crystal  space group  system  theory  result
K₄Li₃Tl₂Ga₃F₁₈  P3̄m1  (112̄0) surface plane  r2SCAN meta-GGA  VBM depth below vacuum 7.40 eV
La3Nb8O24  C2/m  (42-1) surface  r2SCAN meta-GGA  workfunction 4.58 eV
La₅Nd₂O₁₀  R3̄m  -  r2SCAN meta-GGA  formation energy -3.55 eV per atom
Y₅Pd₁₄  P1̄  compare: mixture  BEEF-vdW against the same mixture relaxed again  ΔE vs. competing-phase mixture (BEEF-vdW) 39 meV/atom